MS0 run on TiAuAlGa intermetallic (Pmmm) (remark: doubtful: it includes the strain energy of another functional's geometry) finished: formation energy referenced to the P4/mmm phases of TiAuAl2 and TiAuGa2 = -10.24 meV per atom